LC-ωPBE-D3(BJ)/SMD//B3LYP-D4 predicts that Y–O bond cleavage in Y(OH)F(H2O)-OY(OH)2(H2O) (a cluster model of Y2O3) by H3PO4 in aqueous solution (explicit solvation by 3 further H2O, 1 mol dm⁻³ etchant, mechanism in which the metal first coordinates the new ligand) (remark: this method missed its lab check; includes the metal's uptake of water; the metal may hold too few waters; forms with a further bridge, which can be much lower, were left out) has a ΔG(separated reactants → product complex) at 25 °C of -141.8 kJ/mol.
PBE0-D3(BJ)/SMD//B3LYP-D4 gives the aqueous cleavage of the Si-Ge bond of SiH2(GeH3)-GeH3 (a cluster model of SiGe) by F⁻ (3 further explicit waters, etchant at 1 mol/L, associative path) (remark: this method missed its lab check) a ΔG(separated reactants → product complex) at 25 °C of 6.7 kJ/mol.
LC-ωPBE-D3(BJ)/SMD//B3LYP-D4 gives the aqueous cleavage of the Si-Si bond of SiH2(OH)-SiH2PH2 (a cluster model of phosphorus-doped silicon) by F⁻ (plus 3 explicit H2O, etchant conc. 1 M, proceeding associatively) (remark: this method missed its lab check) a ΔG(separated reactants → product complex) at 25 °C of -44.1 kJ/mol.
LC-ωPBE-D3(BJ)/SMD//B3LYP-D4 gives the aqueous cleavage of the Si-O bond of SiF3-OPO(OH)2 (a cluster model of phosphosilicate glass) by water (3 further explicit waters, in pure water, associative path) (remark: this method missed its lab check) a ΔG(separated reactants → product complex) at 25 °C of -34.8 kJ/mol.
PBE0-D3(BJ)/SMD//B3LYP-D4 predicts that the aqueous cleavage of the Si-O bond of Si(OH)2F-OSi(OH)3 (a cluster model of SiO2) by water (helped by H2PO4⁻) (3 further explicit waters, etchant at 1 mol/L, associative path) (remark: this method missed its lab check) has a ΔG(separated reactants → product complex) at 25 °C of -12.9 kJ/mol.
ωB97M-V/SMD//B3LYP-D4 predicts that the reaction of the Cl⁻ anion with WO2(OH)–OWO2OH (model compound for WO3) that cleaves the W–O linkage in water (explicit solvation by 3 further H2O, 1 mol dm⁻³ etchant, mechanism in which the metal first coordinates the new ligand) (remark: this method missed its lab check; includes the metal's uptake of water; the metal may hold too few waters; forms with a further bridge, which can be much lower, were left out) has a ΔG(separated reactants → product complex) at 25 °C of 7.0 kJ/mol.
ωB97M-V/SMD//B3LYP-D4 gives the aqueous cleavage of the Ge-O bond of Ge(GeH3)3-OH (a cluster model of germanium) by HF2⁻ (plus 3 explicit H2O, etchant conc. 1 M, proceeding associatively) (remark: this method missed its lab check) a ΔG(separated reactants → product complex) at 25 °C of 4.2 kJ/mol.
ωB97M-V/C-PCM//B3LYP-D4 predicts that HF2⁻-induced Si–O scission of Si(NH2)(OH)2-OSiH3 (SiON cluster model) in water (plus 3 explicit H2O, etchant conc. 1 M, proceeding associatively) (remark: this method missed its lab check) has a ΔG(separated reactants → product complex) at 25 °C of -8.1 kJ/mol.
r2SCAN-D4/SMD//B3LYP-D4 predicts that the aqueous cleavage of the Ge-O bond of Ge(OH)3-OGeH3 (a cluster model of GeO2) by HF with H3O⁺ (3 further explicit waters, etchant at 1 mol/L, its parts already together, associative path) (remark: this method missed its lab check) has a ΔG(separated reactants → product complex) at 25 °C of 9.1 kJ/mol.
ωB97M-V/C-PCM//B3LYP-D4 gives the reaction in water in which H2O2, acting with NH3, oxidizes the Ge–Si bond of Ge(SiH3)(OH)2-SiH3 (a molecular model of SiGe) (3 extra explicit H2O, preassociated etchant at 1 mol/L, multistep oxidation) (remark: this method missed its lab check) a ΔG(separated reactants → product complex) at 25 °C of -424.8 kJ/mol.
ωB97M-V/C-PCM//B3LYP-D4 predicts that Si nitride Si-N bond cleavage by F⁻ (Si(NH2)3-NHSi(NH2)3 cluster, water as solvent) (plus 3 explicit H2O, etchant conc. 1 M, proceeding associatively) (remark: this method missed its lab check) has a ΔG(separated reactants → product complex) at 25 °C of 54.7 kJ/mol.
LC-ωPBE-D3(BJ)/SMD//B3LYP-D4 gives the aqueous cleavage of the Al-O bond of Al(OH)2(H2O)-OSi(OH)3 (a cluster model of a silicate of Al) by NH2OH (by its O) (explicit solvation by 3 further H2O, 1 mol dm⁻³ etchant, mechanism in which the metal first coordinates the new ligand) (remark: this method missed its lab check; includes the metal's uptake of water; the metal may hold too few waters; forms with a further bridge, which can be much lower, were left out) a ΔG(separated reactants → product complex) at 25 °C of -8.6 kJ/mol.
ωB97M-V/C-PCM//B3LYP-D4 gives HF-induced splitting of Si(OH)3-OSiH3 (SiO2 model cluster) at its Si–O bond with H3O⁺ as co-reactant under aqueous conditions (associative route in 1 M pre-associated etchant with 3 extra explicit solvent waters) (remark: this method missed its lab check) a ΔG(separated reactants → product complex) at 25 °C of 13.9 kJ/mol.
ωB97M-V/C-PCM//B3LYP-D4 predicts that H3PO4 attack on GeH3-OH in water with cleavage of the Ge-O bond (plus 3 explicit H2O, etchant conc. 1 M, proceeding associatively) (remark: this method missed its lab check; a structure keeps a stray imaginary mode) has a ΔG(separated reactants → product complex) at 25 °C of -4.8 kJ/mol.
LC-ωPBE-D3(BJ)/SMD//B3LYP-D4 predicts that HCl-mediated Si–N bond cleavage in the SiF3-NHSiH3 cluster model of SiN_x in water (associative route in 1 M pre-associated etchant with 3 extra explicit solvent waters) (remark: this method missed its lab check) has a ΔG(separated reactants → product complex) at 25 °C of -25.3 kJ/mol.
PBE0-D3(BJ)/SMD//B3LYP-D4 gives the aqueous cleavage of the Si-Si bond of SiH3-SiH3 (a cluster model of silicon) by F⁻ with NH4⁺ (3 further explicit waters, etchant at 1 mol/L, its parts already together, associative path) (remark: this method missed its lab check) a ΔG(separated reactants → product complex) at 25 °C of -18.8 kJ/mol.
r2SCAN-D4/SMD//B3LYP-D4 gives the aqueous cleavage of the Si-Si bond of SiHF-Si on an edge of a ten-atom cage cut from silicon and capped with H, as on a (100) face (a cluster model of silicon) by F⁻ (3 further explicit waters, etchant at 1 mol/L, associative path) (remark: this method missed its lab check) a ΔG(separated reactants → product complex) at 25 °C of -70.1 kJ/mol.
PBE0-D3(BJ)/SMD//B3LYP-D4 predicts that the aqueous cleavage of the Si-N bond of Si(NH2)2-NH in the ring Si(NH2)2NH(SiH2NH)2 (a cluster model of silicon nitride) by F⁻ (plus 3 explicit H2O, etchant conc. 1 M, proceeding associatively) (remark: this method missed its lab check) has a ΔG(separated reactants → product complex) at 25 °C of 6.0 kJ/mol.
r2SCAN-D4/SMD//B3LYP-D4 predicts that the aqueous cleavage of the Si-O bond of SiF3-OSi(CH3)3 (a cluster model of a silylated oxide or low-k film) by F⁻ (plus 3 explicit H2O, etchant conc. 1 M, proceeding associatively) (remark: this method missed its lab check) has a ΔG(separated reactants → product complex) at 25 °C of -10.8 kJ/mol.
ωB97M-V/SMD//B3LYP-D4 gives HF2⁻-induced Si–N bond scission at the Si(OH)2-NH unit of the silicon nitride model ring Si(OH)2NH(SiH2NH)3 in water (plus 3 explicit H2O, etchant conc. 1 M, proceeding associatively) (remark: this method missed its lab check) a ΔG(separated reactants → product complex) at 25 °C of -27.4 kJ/mol.
r2SCAN-D4/SMD//B3LYP-D4 gives the aqueous cleavage of the Si-N bond of Si(NH2)2F-NHSiH3 (a cluster model of silicon nitride) by HF (1 further explicit water, etchant at 1 mol/L, associative path) (remark: this method missed its lab check) a ΔG(separated reactants → product complex) at 25 °C of -89.1 kJ/mol.
PBE0-D3(BJ)/SMD//B3LYP-D4 gives the aqueous cleavage of the Si-Si bond of Si(OSiH3)2(SiH3)-SiH3 (a cluster model of silicon under its native oxide) by HF2⁻ (3 further explicit waters, etchant at 1 mol/L, associative path) (remark: this method missed its lab check) a ΔG(separated reactants → product complex) at 25 °C of -85.5 kJ/mol.
PBE0-D3(BJ)/SMD//B3LYP-D4 gives the aqueous cleavage of the Ge-O bond of GeCl(OH)2-OGeH3 (a cluster model of GeO2) by H2O2 (keeping its O-O bond) (3 further explicit waters, etchant at 1 mol/L, associative path) (remark: this method missed its lab check) a ΔG(separated reactants → product complex) at 25 °C of 35.9 kJ/mol.
LC-ωPBE-D3(BJ)/SMD//B3LYP-D4 predicts that the aqueous cleavage of the Si-Si bond of SiF2-Si on an edge of a ten-atom cage cut from silicon and capped with H, as on a (100) face (a cluster model of silicon) by water (3 further explicit waters, in pure water, associative path) (remark: this method missed its lab check) has a ΔG(separated reactants → product complex) at 25 °C of -65.6 kJ/mol.
ωB97M-V/C-PCM//B3LYP-D4 predicts that the aqueous cleavage of the Si-Si bond of SiH(OH)-SiH2 in the ring SiH(OH)(SiH2)3 (a cluster model of amorphous silicon) by OH⁻ (plus 3 explicit H2O, etchant conc. 1 M, proceeding associatively) (remark: this method missed its lab check) has a ΔG(separated reactants → product complex) at 25 °C of -151.6 kJ/mol.
r2SCAN-D4/SMD//B3LYP-D4 gives the aqueous cleavage of the Si-Si bond of Si(SiH3)(CH3)(OH)-SiH3 (a cluster model of silicon with carbon) by F⁻ (plus 3 explicit H2O, etchant conc. 1 M, proceeding associatively) (remark: this method missed its lab check) a ΔG(separated reactants → product complex) at 25 °C of -62.9 kJ/mol.
ωB97M-V/C-PCM//B3LYP-D4 gives the ring opening of SiH2(SiH2)5 (an amorphous Si cluster model) by OH⁻ in aqueous solution at the Si-Si bond of SiH2-SiH2 (plus 3 explicit H2O, etchant conc. 1 M, proceeding associatively) (remark: this method missed its lab check) a ΔG(separated reactants → product complex) at 25 °C of -57.3 kJ/mol.
ωB97M-V/SMD//B3LYP-D4 gives the breaking of the silicon-silicon bond in SiH2(OH)-Si(OH)3 (a molecular model of silicon) by liquid water (in neat water with 3 additional explicit waters, associative route) (remark: this method missed its lab check) a ΔG(separated reactants → product complex) at 25 °C of -112.8 kJ/mol.
r2SCAN-D4/SMD//B3LYP-D4 gives the reaction of the F⁻ anion with TiF3–OTi(OH)3 (model compound for TiO2) that cleaves the Ti–O linkage in water (explicit solvation by 3 further H2O, 1 mol dm⁻³ etchant, mechanism in which the metal first coordinates the new ligand) (remark: this method missed its lab check; includes the metal's uptake of water; the metal may hold too few waters; forms with a further bridge, which can be much lower, were left out) a ΔG(separated reactants → product complex) at 25 °C of -37.5 kJ/mol.
ωB97M-V/SMD//B3LYP-D4 gives HCl-induced indium–oxygen bond cleavage in [In(OH)3–OSi(OH)3]⁻ (a molecular model of indium silicate) in aqueous medium (pathway with the new ligand coordinating to the metal first, 3 additional explicit waters, preformed etchant complex at 1 mol/L) (remark: this method missed its lab check; includes the metal's uptake of water; the metal may hold too few waters; forms with a further bridge, which can be much lower, were left out) a ΔG(separated reactants → product complex) at 25 °C of -60.1 kJ/mol.
ωB97M-V/SMD//B3LYP-D4 gives the aqueous cleavage of the Ge-O bond of Ge(OH)3-OSi(OH)3 (a cluster model of SiGe's oxide) by H2O2 (keeping its O-O bond) (plus 3 explicit H2O, etchant conc. 1 M, proceeding associatively) (remark: this method missed its lab check) a ΔG(separated reactants → product complex) at 25 °C of 38.0 kJ/mol.
r2SCAN-D4/SMD//B3LYP-D4 gives hydrolysis of Si(OSiH3)2F–OSiH3 (a cluster mimicking SiO2) at the Si–O bond promoted by H2SO4(aq) (associative route in 1 M pre-associated etchant with 3 extra explicit solvent waters) (remark: this method missed its lab check) a ΔG(separated reactants → product complex) at 25 °C of 39.6 kJ/mol.